Calculations on FePd8Au2 in C2/m, #12 with r2SCAN yield a ρλ figure of merit along the worst transport axis of 15.3 ×10⁻¹⁶ Ω m² and a spin polarization P of the electric current of 54 %.
With r2SCAN, we obtain for Hf4FeRh3 in P4/mmm, #123 a ρλ figure of merit along the worst transport axis of 56.5 ×10⁻¹⁶ Ω m².
With r2SCAN+rVV10, we obtain for La3MgN in Pmmm a ρλ figure of merit along the worst transport axis of 19.3 ×10⁻¹⁶ Ω m².
Calculations on Ni8Pd in I4/mmm, #139 with r2SCAN yield a ρλ figure of merit along the worst transport axis of 6.21 ×10⁻¹⁶ Ω m² and a spin polarization P of the electric current of 40 %.
With r2SCAN, we obtain for Sr5Al5Bi in P-6m2, #187 a ρλ figure of merit along the worst transport axis of 282 ×10⁻¹⁶ Ω m².
Calculations on TiNi4Ga in C2/m, #12 with r2SCAN yield a ρλ figure of merit along the worst transport axis of 14.4 ×10⁻¹⁶ Ω m².
With r2SCAN, we obtain for Ag3ZnGaAl in P21/m, #11 a ρλ figure of merit along the worst transport axis of 16.5 ×10⁻¹⁶ Ω m².
With r2SCAN, we obtain for TaRhPt3 in C2/c, #15 a ρλ figure of merit along the worst transport axis of 16.6 ×10⁻¹⁶ Ω m².
Calculations on Hf3Zr3IrBi2 in P-62m with r2SCAN yield a ρλ figure of merit along the worst transport axis of 59.0 ×10⁻¹⁶ Ω m².
With r2SCAN, we obtain for CaCu4Au8 in I4/mmm, #139 a ρλ figure of merit along the worst transport axis of 17.8 ×10⁻¹⁶ Ω m².
With r2SCAN, we obtain for Hf2Au8Al in Immm a ρλ figure of merit along the worst transport axis of 44.6 ×10⁻¹⁶ Ω m².
Calculations on Ca3PtZn3 in C2/m with r2SCAN yield a ρλ figure of merit along the worst transport axis of 29.1 ×10⁻¹⁶ Ω m².
Calculations on Er3Cu4Ge4 in Immm, #71 with r2SCAN yield a ρλ figure of merit along the worst transport axis of 46.4 ×10⁻¹⁶ Ω m².
With r2SCAN, we obtain for Fe4Ni15Cu in P4/mmm a ρλ figure of merit along the worst transport axis of 11.5 ×10⁻¹⁶ Ω m² and a spin polarization P of the electric current of 74 %.
With r2SCAN, we obtain for Hf5Ti in P-62m a ρλ figure of merit along the worst transport axis of 19.4 ×10⁻¹⁶ Ω m².
With r2SCAN, we obtain for TlMnSe2 in R-3m, #166 a ρλ figure of merit along the worst transport axis of 27.4 ×10⁻¹⁶ Ω m² and a spin polarization P of the electric current of 84 %.
Calculations on Hf4Ni3Pd in Pmm2, #25 with r2SCAN yield a ρλ figure of merit along the worst transport axis of 17.9 ×10⁻¹⁶ Ω m².
With r2SCAN+rVV10, we obtain for La6SnGe2Te3 in C2/m, #12 a ρλ figure of merit along the worst transport axis of 196 ×10⁻¹⁶ Ω m².
Calculations on PtCd2Ga in P63/mmc, #194 with r2SCAN yield a ρλ figure of merit along the worst transport axis of 51.4 ×10⁻¹⁶ Ω m².
Calculations on Y2Ru3PtSi4 in P-4m2, #115 with r2SCAN yield a ρλ figure of merit along the worst transport axis of 19.2 ×10⁻¹⁶ Ω m².
With r2SCAN+rVV10, we obtain for BiHfSe in C2/m, #12 a ρλ figure of merit along the worst transport axis of 82.6 ×10⁻¹⁶ Ω m².
Calculations on Pd7InSb2As2 in I4/mmm with r2SCAN yield a ρλ figure of merit along the worst transport axis of 55.8 ×10⁻¹⁶ Ω m².
With r2SCAN, we obtain for La2Co2Sn2C in C2/m, #12 a ρλ figure of merit along the worst transport axis of 24.8 ×10⁻¹⁶ Ω m².
With r2SCAN, we obtain for Ru2Ga in I4/mmm a ρλ figure of merit along the worst transport axis of 13.2 ×10⁻¹⁶ Ω m².